Calculations on a surface O atom (bonded to 2 Hf, and to Ti of the adsorbate; 0.1 Å above the adsorbate-free surface's top heavy atom) beside intact adsorbed TiCl4 on clean monoclinic HfO2(-111) surface (0.76 nm⁻² coverage) with r2SCAN+rVV10 yield an O-Hf bond length (min) of 2.13 angstrom, a longest O–Hf bond of 2.32 angstrom and a substrate–adsorbate bond distance d(O–Ti) of 1.75 angstrom.